Calculations on CaAt<sub>2</sub> (calcium astatide) (space group P-3m1, trigonal) (+1% biaxial strain parallel to (0001)) with DFT-PBEsol yield a mean electron effective mass of 0.20 electron masses.

Calculations on Ba2SBr2 (space group R-3m) (on the lattice of Pb2SBr2) with DFT-HSE06 yield a calculated smallest direct gap of 4.001 eV.

With vdW-DF2, we obtain for CaHf<sub>2</sub>Pt<sub>3</sub> intermetallic (space group P4/mmm, tetragonal) a density of states within about 0.2 eV of the Fermi level of 0.629 states/eV per atom.

With PBEsol+DMFT, we obtain for hafnium titanium germanide (HfTiGe) (space group P4/nmm, tetragonal) a largest lasting moment of a d shell in the paramagnet of 0.274 μB, a largest instantaneous moment of a d shell of 1.657 μB and a mass enhancement of the quasiparticles of 1.227.

Calculations on NaBaTeF (space group P4/nmm) with PET-MAD-S 1.6+D3(BJ) (machine-learned potential) yield a bulk modulus of 33 GPa.

Calculations on niobium chromium molybdenum boride (Nb<sub>4</sub>CrMoB<sub>4</sub>) (space group P4/m, tetragonal) (cell parameters taken from Nb<sub>4</sub>CrCuB<sub>4</sub>) with DFT-r2SCAN yield a calculated band gap of 0.00 eV.

Calculations on HfFe<sub>4</sub>Al<sub>8</sub> intermetallic (space group I4/mmm, tetragonal) (under an applied pressure of 5 GPa) with MACE-MPA-0 (machine-learned potential) yield an elastic constant C44 of 74.92 GPa, a Poisson's ratio (Hill average) of 0.252, a longitudinal speed of sound in a polycrystal of 7.003 km/s, a transverse speed of sound in a polycrystal of 4.033 km/s and an elastic Debye temperature of 558.6 K.

With PET-MAD-S 1.6 (machine-learned potential), we obtain for Hg<sub>3</sub>MgS<sub>2</sub>Se<sub>2</sub> (space group Cmm2, orthorhombic) a lowest optical phonon at the zone centre (negative if imaginary) of 17.41 cm⁻¹.

Calculations on ZrNb3Fe (space group R3m) with revTPSS yield a density of states within about 0.2 eV of the Fermi level of 0.977 states/eV per atom.

With DFT-r2SCAN, we obtain for 2H-niobium disulfide (relaxed from the trigonal prismatic 2H phase) (remark: doubtful: it includes the strain energy of another functional's geometry) a formation energy of -1.22 eV per atom. Experimentally, NbS2 (phase not stated) has a formation enthalpy of -356 kJ/mol (298.15 K).

Calculations on AlAsS<sub>2</sub> (space group P2/c, monoclinic) (under an applied pressure of 6 GPa) with DFT-r2SCAN yield a volume of 18.2 Å³ per atom.

Calculations on CI<sub>2</sub>Se<sub>4</sub> (space group Pna2<sub>1</sub>, orthorhombic) (under an applied pressure of 6 GPa) with DFT (LDA) yield a hole mass (harmonic mean over directions) of 1.681 m_e.

With BEEF-vdW, we obtain for BiSF (space group Pnma, orthorhombic) a formation energy of -1.37 eV per atom.

With r²SCAN+D3(BJ), we obtain for CBr<sub>3</sub>F (tribromofluoromethane) (space group Pnma, orthorhombic) (under an applied pressure of 4.5 GPa) a longest distance from F to its first shell of neighbours of 1.340 Å and a change in volume of -20.23 %.

Calculations on AuSnBi (space group R-3m) with DFT-HSE06 (remark: doubtful: it includes the strain energy of another functional's geometry) yield an energy relative to the I4mm structure of -26.39 meV/atom.

Calculations on XeF<sub>2</sub> (xenon difluoride) (space group I4/mmm, tetragonal) with DFT (LDA) yield a hole mass (harmonic mean over directions) of 1.131 m_e.